Formula, Case, Method, Remark, Result
elementary step Co(CH2CHCH2)(CO)3* → Co(CH2CHCH)(CO)3* + H* on the Si termination of CoSi2(111) at 6.1 nm⁻² Co precoverage, cell cross-section 1.49 nm^2, harmonic transition-state theory on rev-vdW-DF2, "this method missed its lab check on clean surfaces' barriers; a bond is so stretched that an adsorbate may be little more than its pieces; may be too fast, as any rise to the separated fragments isn't counted; further bonds break past the saddle", decadic logarithm of the forward rate coefficient in s⁻¹ at 200 °C 0.9; decadic logarithm of the forward rate coefficient in s⁻¹ at 300 °C 3.1; decadic logarithm of the forward rate coefficient in s⁻¹ at 400 °C 4.6
the reaction Al(N(CH3)2)(iPr-amd)* → Al(N(CH3)2)* + iPr-amd* on Al/Cu-terminated η2-CuAl(001) (axes b < c < a), "iPr-amd: N,N'-diisopropylacetamidinate", harmonic transition-state theory on r²SCAN+rVV10//rev-vdW-DF2, "the same calculation in rev-vdW-DF2 missed its lab check on barriers; the barrier may be too low, as DFT didn't follow the whole path; DFT didn't follow the whole path", "decadic logarithm of the forward rate coefficient in s⁻¹ at 200 °C 0.5; decadic logarithm of the forward rate coefficient in s⁻¹ at 300 °C 2.6; decadic logarithm of the forward rate coefficient in s⁻¹ at 400 °C 4.0; log10 of the site-normalized backward rate constant in s⁻¹ at unit coverages, 300 °C 1.7"
elementary step SiH2I2* → SiH2I* + I* on the Si termination of Mo3Si(110) at 7.4 nm⁻² Br precoverage, cell cross-section 1.35 nm^2, harmonic transition-state theory on RPBE//rev-vdW-DF2, "the layer rearranges into a higher form than its reference, and a lower one may exist; the reactant is unbound in this method, so this means little", decadic logarithm of the forward rate coefficient in s⁻¹ at 200 °C -18.3; decadic logarithm of the forward rate coefficient in s⁻¹ at 300 °C -12.9; decadic logarithm of the forward rate coefficient in s⁻¹ at 400 °C -9.2
aluminum-assisted abstraction MoOCl3* + Al* → MoOCl2* + AlCl* on Mo(110) precovered with 14.3 Al per nm², cell cross-section 1.12 nm^2, harmonic transition-state theory on optB88-vdW//rev-vdW-DF2, "the same calculation in rev-vdW-DF2 missed its lab check on clean surfaces' barriers; it may split as it lands; may be too fast, as any rise to the separated fragments isn't counted", "lg(kf/s⁻¹) at 200 °C, site-normalised, unit coverages 6.7; lg(kf/s⁻¹) at 300 °C, site-normalised, unit coverages 7.9; lg(kf/s⁻¹) at 400 °C, site-normalised, unit coverages 8.7"
the reaction iPr-amd* → CH3CH(CH3)NC(CH3)NC(CH3)CH3* + H* on Al-terminated Ni2Al3(10-11), "iPr-amd: N,N'-diisopropylacetamidinate", harmonic transition-state theory on r²SCAN+rVV10//rev-vdW-DF2, the same calculation in rev-vdW-DF2 missed its lab check on barriers, "decadic logarithm of the forward rate coefficient in s⁻¹ at 200 °C 2.1; decadic logarithm of the forward rate coefficient in s⁻¹ at 300 °C 3.8; decadic logarithm of the forward rate coefficient in s⁻¹ at 400 °C 4.9; log10 of the site-normalized backward rate constant in s⁻¹ at unit coverages, 300 °C 1.8"
decomposition of surface-bound cyclo[CH(SiCl3)CHCHCHCH] to surface cyclopentadienyl and surface SiCl3 on Ti5Si3(0001) terminated by both Si and Ti, -, harmonic transition-state theory on optB88-vdW//rev-vdW-DF2, "the same calculation in rev-vdW-DF2 missed its lab check on barriers; the program warned about an electronic state; only an estimate, as no saddle converged; further bonds break past the saddle", "decadic logarithm of the forward rate coefficient in s⁻¹ at 200 °C 10.6; decadic logarithm of the forward rate coefficient in s⁻¹ at 300 °C 11.2; decadic logarithm of the forward rate coefficient in s⁻¹ at 400 °C 11.6; log10 of the site-normalized backward rate constant in s⁻¹ at unit coverages, 300 °C -10.5; log10 of the reactive uptake coefficient per gas-surface collision at T = 300 °C 0.0"
elementary step Si2H6* → SiH3SiH2* + H* on the Si termination of NbSi2(10-12) at 9.1 nm⁻² Cl precoverage, cell cross-section 1.53 nm^2, harmonic transition-state theory on r²SCAN+rVV10//rev-vdW-DF2, "the same calculation in rev-vdW-DF2 missed its lab check on clean surfaces' barriers; the surface itself rearranges; the layer rearranges into a lower form than its reference; an adsorbed state may be short-lived; it may split as it lands; the layer has a lower arrangement that the search missed; counts from the reactant's rearranged layer; the top may be too high, as its layer is in a higher form than the reactant's; the search may have missed a lower arrangement of the layer; may include a further rebuilding of the surface; the barrier may be far too high, as the top wasn't joined to the reactant; getting through the layer probably has a higher barrier; no saddle, as the path falls straight to the products", decadic logarithm of the forward rate coefficient in s⁻¹ at 200 °C -0.2; decadic logarithm of the forward rate coefficient in s⁻¹ at 300 °C 1.6; decadic logarithm of the forward rate coefficient in s⁻¹ at 400 °C 2.9
CH3CH(CH2)CH3 transfer from Al(CH3CH(CH2)CH3)3Cl* to the Al-terminated NiAl(100) surface to give Al(CH3CH(CH2)CH3)2Cl* and CH3CH(CH2)CH3*, -, harmonic transition-state theory on rev-vdW-DF2, this method missed its lab check on barriers, "decadic logarithm of the forward rate coefficient in s⁻¹ at 200 °C 9.5; decadic logarithm of the forward rate coefficient in s⁻¹ at 300 °C 10.1; decadic logarithm of the forward rate coefficient in s⁻¹ at 400 °C 10.6; log10 of the site-normalized backward rate constant in s⁻¹ at unit coverages, 300 °C -0.4"
reaction HfHCpN* → HfCpN* + H* on Hf/N-terminated HfN(100), -, harmonic transition-state theory on RPBE//rev-vdW-DF2, -, "decadic logarithm of the forward rate coefficient in s⁻¹ at 200 °C 0.2; decadic logarithm of the forward rate coefficient in s⁻¹ at 300 °C 2.5; decadic logarithm of the forward rate coefficient in s⁻¹ at 400 °C 4.1; log10 of the site-normalized backward rate constant in s⁻¹ at unit coverages, 300 °C 8.6"
the reaction Rh(cod)(Cp)* + O* → Rh(Cp)* + cyclo[CH(O)CH2CH2CHCHCH2CH2CH]* on Rh(100), "cod: 1,5-cyclooctadiene", harmonic transition-state theory on rev-vdW-DF2, "this method missed its lab check on barriers; the path may rise further; the barrier may be too low, as DFT didn't follow the whole path; only an estimate, as no saddle converged", "lg(kf/s⁻¹) at 200 °C, site-normalised, unit coverages -10.4; lg(kf/s⁻¹) at 300 °C, site-normalised, unit coverages -6.2; lg(kf/s⁻¹) at 400 °C, site-normalised, unit coverages -3.2; log10 of the site-normalized backward rate constant in s⁻¹ at unit coverages, 300 °C -17.2"
Zr(C2H5)Cl3* → ZrCl3* + C2H5* on D0₂₃ ZrAl3(110) (Al-terminated), -, harmonic transition-state theory on r²SCAN+rVV10//rev-vdW-DF2, the same calculation in rev-vdW-DF2 missed its lab check on barriers, "decadic logarithm of the forward rate coefficient in s⁻¹ at 200 °C 7.2; decadic logarithm of the forward rate coefficient in s⁻¹ at 300 °C 8.4; decadic logarithm of the forward rate coefficient in s⁻¹ at 400 °C 9.3; log10 of the site-normalized backward rate constant in s⁻¹ at unit coverages, 300 °C 11.8"
step cyclo[C(CH3)(SiH2)CHCHCHCH]* → (C5H4CH3)* + SiH2* on Si-terminated ZrSi2(021) (axes c < a < b), -, harmonic transition-state theory on optB88-vdW//rev-vdW-DF2, the same calculation in rev-vdW-DF2 missed its lab check on barriers, "decadic logarithm of the forward rate coefficient in s⁻¹ at 200 °C 5.8; decadic logarithm of the forward rate coefficient in s⁻¹ at 300 °C 7.2; decadic logarithm of the forward rate coefficient in s⁻¹ at 400 °C 8.2; log10 of the site-normalized backward rate constant in s⁻¹ at unit coverages, 300 °C 2.5"
reaction CH3* → CH2* + H* on Si-terminated NiSi2(111) precovered with 5.2 CH3 per nm², cell cross-section 1.15 nm^2, harmonic transition-state theory on rev-vdW-DF2, this method missed its lab check on clean surfaces' barriers, "decadic logarithm of the forward rate coefficient in s⁻¹ at 200 °C -3.4; decadic logarithm of the forward rate coefficient in s⁻¹ at 300 °C -0.6; decadic logarithm of the forward rate coefficient in s⁻¹ at 400 °C 1.3; log10 of the site-normalized backward rate constant in s⁻¹ at unit coverages, 300 °C 6.3"
Ta(CH3)3Cl2* → Ta(CH3)3Cl* + Cl* on the Si-terminated TaSi2(10-12) surface with 6.5 CH3/nm² preadsorbed, cell cross-section 1.53 nm^2, harmonic transition-state theory on optB88-vdW//rev-vdW-DF2, "the same calculation in rev-vdW-DF2 missed its lab check on clean surfaces' barriers; the surface itself rearranges; the saddle has no imaginary mode on a rigid slab; the layer rearranges into a higher form than its reference, and a lower one may exist; may be too fast, as any rise to the separated fragments isn't counted", decadic logarithm of the forward rate coefficient in s⁻¹ at 200 °C -13.3; decadic logarithm of the forward rate coefficient in s⁻¹ at 300 °C -9.6; decadic logarithm of the forward rate coefficient in s⁻¹ at 400 °C -7.1
the reaction Ru(CH3)Cp(CO)2* → Ru(CH3)(CO)2* + (Cp)* on Ru(0001) precovered with 6.3 CH3 per nm², 1.59 nm² cell, harmonic transition-state theory on r²SCAN+rVV10//rev-vdW-DF2, "the same calculation in rev-vdW-DF2 missed its lab check on clean surfaces' barriers; the layer rearranges into a higher form than its reference, and a lower one may exist; the search may have missed a lower arrangement of the layer; a lower path may have been missed; only an estimate, as no saddle converged; may be too fast, as any rise to the separated fragments isn't counted", "decadic logarithm of the forward rate coefficient in s⁻¹ at 200 °C -8.4; decadic logarithm of the forward rate coefficient in s⁻¹ at 300 °C -4.5; decadic logarithm of the forward rate coefficient in s⁻¹ at 400 °C -1.7; log₁₀ of the reaction probability per gas-surface collision at 300 °C, without blocking by the layer -10.5"
the reaction Si(CH3)(N(C(CH3)(NCH3))(CH3))* → SiN(C(CH3)(NCH3))(CH3)* + CH3* on Ni(111), -, harmonic transition-state theory on RPBE//rev-vdW-DF2, -, "decadic logarithm of the forward rate coefficient in s⁻¹ at 200 °C 3.0; decadic logarithm of the forward rate coefficient in s⁻¹ at 300 °C 4.8; decadic logarithm of the forward rate coefficient in s⁻¹ at 400 °C 6.0; log10 of the site-normalized backward rate constant in s⁻¹ at unit coverages, 300 °C 5.8"
"dissociation of adsorbed SiH2Cl2 into adsorbed SiH2Cl and adsorbed Cl on Ni-terminated δ-Ni2Si(100), axes ordered b < a < c, at a CO precoverage of 5.7 nm⁻²", cell cross-section 1.05 nm^2, harmonic transition-state theory on RPBE//rev-vdW-DF2, "the layer rearranges into a higher form than its reference, and a lower one may exist; an adsorbed state may be short-lived; the barrier may be too high, as the path starts above the reactants' lowest state; the saddle has no imaginary mode on a rigid slab; the barrier may be too low, as DFT didn't follow the whole path", decadic logarithm of the forward rate coefficient in s⁻¹ at 200 °C 0.3; decadic logarithm of the forward rate coefficient in s⁻¹ at 300 °C 2.4; decadic logarithm of the forward rate coefficient in s⁻¹ at 400 °C 4.0
"Ti(CH3)2* → Ti(CH3)* + CH3* on the Si/Ti-terminated C54-TiSi2(131) surface, indexed with a < b < c", -, harmonic transition-state theory on RPBE//rev-vdW-DF2, the surface itself rearranges; no saddle was found on the path, "decadic logarithm of the forward rate coefficient in s⁻¹ at 200 °C 0.6; decadic logarithm of the forward rate coefficient in s⁻¹ at 300 °C 3.1; decadic logarithm of the forward rate coefficient in s⁻¹ at 400 °C 4.8; log10 of the site-normalized backward rate constant in s⁻¹ at unit coverages, 300 °C 11.4"
"CH3NCH* ⟶ CH2NCH* + H* on a 7.6 nm⁻² Si-precovered, Si-terminated IrSi(011) surface (b < a < c)", cell cross-section 1.57 nm^2, harmonic transition-state theory on optB88-vdW//rev-vdW-DF2, the same calculation in rev-vdW-DF2 missed its lab check on clean surfaces' barriers; the surface itself rearranges, "decadic logarithm of the forward rate coefficient in s⁻¹ at 200 °C 1.5; decadic logarithm of the forward rate coefficient in s⁻¹ at 300 °C 3.4; decadic logarithm of the forward rate coefficient in s⁻¹ at 400 °C 4.7; log10 of the site-normalized backward rate constant in s⁻¹ at unit coverages, 300 °C 5.8"
dissociation of adsorbed Al(CH3)2Cl into adsorbed Al(CH3)2 and Cl on Al/Rh-terminated RhAl(110) with 15.8 preadsorbed Al atoms per nm², cell cross-section 1.01 nm^2, harmonic transition-state theory on r²SCAN+rVV10//rev-vdW-DF2, "the same calculation in rev-vdW-DF2 missed its lab check on clean surfaces' barriers; the surface itself rearranges; may be too fast, as any rise to the separated fragments isn't counted", decadic logarithm of the forward rate coefficient in s⁻¹ at 200 °C 10.2; decadic logarithm of the forward rate coefficient in s⁻¹ at 300 °C 10.8; decadic logarithm of the forward rate coefficient in s⁻¹ at 400 °C 11.2; log10 of the reactive uptake coefficient per gas-surface collision at T = 300 °C 0.0
reaction Pt(CH3)2(cod)* + O* → Pt(CH3)2* + cyclo[CH(O)CH2CH2CHCHCH2CH2CH]* on Pt(111), "cod: 1,5-cyclooctadiene", harmonic transition-state theory on r²SCAN+rVV10//rev-vdW-DF2, "the same calculation in rev-vdW-DF2 missed its lab check on barriers; only an estimate, as no saddle converged", "lg(kf/s⁻¹) at 200 °C, site-normalised, unit coverages -2.0; lg(kf/s⁻¹) at 300 °C, site-normalised, unit coverages 1.1; lg(kf/s⁻¹) at 400 °C, site-normalised, unit coverages 3.3; log10 of the site-normalized backward rate constant in s⁻¹ at unit coverages, 300 °C -2.8"
dissociation of adsorbed O3 into adsorbed O2 and O on CH2CHCH2-precovered Ir(211) (1.8 CH2CHCH2 per nm²), cell cross-section 1.09 nm^2, harmonic transition-state theory on optB88-vdW//rev-vdW-DF2, "the same calculation in rev-vdW-DF2 missed its lab check on clean surfaces' barriers; a stray imaginary mode, so a lower structure may lie near; an adsorbed state may be short-lived; it may split as it lands; no saddle, as the path falls straight to the products", decadic logarithm of the forward rate coefficient in s⁻¹ at 200 °C 12.2; decadic logarithm of the forward rate coefficient in s⁻¹ at 300 °C 12.2; decadic logarithm of the forward rate coefficient in s⁻¹ at 400 °C 12.2
the reaction H2O* + O* → 2 OH* on Ru/Si-terminated CsCl-type RuSi(110) precovered with 14.4 Si per nm², 0.97 nm² cell, harmonic transition-state theory on optB88-vdW//rev-vdW-DF2, the same calculation in rev-vdW-DF2 missed its lab check on clean surfaces' barriers; the surface itself rearranges, "lg(kf/s⁻¹) at 200 °C, site-normalised, unit coverages 6.6; lg(kf/s⁻¹) at 300 °C, site-normalised, unit coverages 7.1; lg(kf/s⁻¹) at 400 °C, site-normalised, unit coverages 7.5"
"H abstraction from cod, Cu(hfac)(cod)* → Cu(cyclo[CCH2CH2CHCHCH2CH2CH])(hfac)* + H*, on CH3CH(CH2)CH3-covered (1.6 nm⁻²) θ-CuAl2(001) terminated by Al", "1.83 nm² cell, cod: 1,5-cyclooctadiene, hfac: hexafluoroacetylacetonate", harmonic transition-state theory on RPBE//rev-vdW-DF2, "the surface itself rearranges; an adsorbed state may be short-lived; it may split as it lands; the layer has a lower arrangement that the search missed; the barrier may be too high, as the path starts above the reactants' lowest state; the barrier may be too low, as DFT didn't follow the whole path; may be too fast, as any rise to the separated fragments isn't counted", decadic logarithm of the forward rate coefficient in s⁻¹ at 200 °C 4.8; decadic logarithm of the forward rate coefficient in s⁻¹ at 300 °C 6.2; decadic logarithm of the forward rate coefficient in s⁻¹ at 400 °C 7.2